Task: estimate the HSE result for Mg$_{5}$CdO$_{6}$ [P$\bar{6}$m2, No. 187].
Answer: optical reflectance for 589 nm light 6.525 %, 589 nm refractive index 1.686, extinction coefficient k at 589 nm 0.000, 193 nm refractive index 1.836 and extinction coefficient k at 193 nm 0.255

Q: What does DFT-LDA give for SnSe$_{2}$ (tin(IV) selenide) [P6$_{3}$/mmc, No. 194]?
A: The optical reflectance for 589 nm light is 36.07 %, the 589 nm refractive index is 2.110, the 193 nm refractive index is 0.876 and the extinction coefficient k at 193 nm is 2.259.
In experiments on SnSe2 (P-3m1), the refractive index is 3.26 (at 589 nm, middle principal value).

Task: estimate the HSE06+BSE result for CaBiO$_{2}$I [I4mm, No. 107].
Answer: optical reflectance for 589 nm light 19.65 % and 589 nm refractive index 2.592

Task: estimate the GGA-PBEsol result for VPt$_{2}$Al [Fm$\bar{3}$m, No. 225] (remark: doubtful: two programs disagree under PBEsol).
Answer: optical reflectance for 589 nm light 43.74 %, extinction coefficient k at 589 nm 2.321 and 193 nm refractive index 1.571

Q: What does DFT-LDA give for SrMg$_{2}$Bi$_{2}$ [I4/mmm, No. 139]?
A: The optical reflectance for 589 nm light is 52.43 %, the 589 nm refractive index is 5.045, the extinction coefficient k at 589 nm is 2.425, the 193 nm refractive index is 0.525 and the extinction coefficient k at 193 nm is 1.913.